Computed values

OH-terminated 4H-SiC(0001), one OH per outermost Si atom, ordered monolayer of the aminosilane C14H16F17NSi (O-H* + R-SiMe2(NMe2) → O-SiMe2R* + HNMe2, R = 1H,1H,2H,2H-perfluorodecyl), 2.04 molecules per nm², 1 per cell by rev-vdW-DF2 (remark: this kind of calculation missed its lab check; on the hexagonally stacked one of this polytype's two terraces; such tilts were far too large; the reference surface relaxed to a lower form) -> tilt angle of the tails relative to the surface normal 55 degrees
bare Pt(111), ordered monolayer of the phosphonic acid C6H6F9O3P (R-PO(OH)2 → RPO3H* + ½ H2, R = 1H,1H,2H,2H-perfluorohexyl), 3 molecules per nm², 1 per cell by rev-vdW-DF2 (remark: this kind of calculation missed its lab check; such tilts were far too large) -> tilt angle of the tails relative to the surface normal 52 degrees